Simulation summary

When BeBr2 (Ibam) (-3.6% uniaxial strain along [001]) is calculated with LDA (VWN), the calculated band gap is 5.01 eV.

We ran WC on GeSi13 (Cm, no. 8) (-4.5% biaxial strain in the (001) plane, other dimensions held) and found that its calculated band gap is 0.00 eV.

When WHfS2Te2 (P3m1, no. 156) (on the lattice of WMoS2Te2) is calculated with rVV10, the mean distance to the nearest neighbour is 2.604 Å and the mean distance from the Hf site to its 6 nearest neighbours is 2.725 Å.

When Ni2InSb (Pmn21, no. 31) is calculated with PBE (remark: doubtful: the k-mesh, or the interpolation on it, may be too coarse), the density of states within about 0.2 eV of the Fermi level is 0.383 states/eV per atom.